When Li on Ga's site next to Sn on Ga's site in wurtzite GaN (P63mc) (charge 0, spin 1/2, about C1 symmetry, nucleus: Ga with 4 N at 1.92 to 1.95 Å, 1.95 Å from the atom with the most spin) is calculated with PBEsol on HSE06 geometries, the nuclear quadrupole coupling constant (NQCC) of gallium-69 is 9.49 MHz and the spin-up minus spin-down electron count in the atom's Voronoi cell is 0.000 electrons.